First-principles data

HgK2S2 in Pbcm
functional: HSE06
theoretical band gap: 3.20 eV